DFT results

CaGa [Pnma] / optPBE-vdW / heat of formation -0.51 eV/atom
Sn2GeSe6, sheet / DFT-r2SCAN / length of lattice vector a 3.761 angstrom / cell length b 19.55 angstrom / average nearest-neighbor distance ⟨dNN⟩ 2.634 angstrom / distance between the outermost atomic planes 3.197 angstrom / minimum first-shell coordination distance d_min of Sn 2.691 angstrom / largest Sn–ligand distance in the first coordination shell 2.727 angstrom
HfScIr2 [Fm-3m, #225] / DFT-r2SCAN / density of states within about 0.2 eV of the Fermi energy 0.763 states/eV per atom / mean magnitude of the group velocity on the Fermi surface 5.079 10⁵ m/s
V2Ir3Zn [P4/mmm, #123] / MACE-MPA-0 (machine-learned potential) / bulk modulus 237 GPa
K2BaSiSe4 [I-42m] / DFT-HSE06 / atomic volume 34.0 A^3/atom
NaAlSiTe4 [I-4, #82] / DFT (LDA) / direction-averaged hole mass mh (harmonic mean) 0.630 m_0
BiSb3S3Te3 [Imm2, #44], at 2 GPa / DFT-HSE06 / density of states within about 0.2 eV of the Fermi energy 0.390 states/eV per atom
Ru6Zn5Sn [Cmmm, #65] / DFT-PBEsol / computed bandgap 0.00 eV